Simulation summary

HISS gives a neutral Ga-on-P antisite defect (Ga_P) in rhombohedral Ga₄Al₂PAs₅ [R3, #146] (periodic cell with 48 atoms) (remark: doubtful) a net μ_spin per cell of 2 μ_B.
r2SCAN+SOC predicts that substitutional vanadium on the Cd site in rhombohedral cadmium cyanamide [R3̄m, #166] (doped with 25% vanadium) has a net μ_spin per cell of 2.999 μ_B, a highest spin magnetic moment among all atomic sites of 2.608 μ_B and a maximum absolute site-resolved orbital moment m_orb of 0.029 μ_B.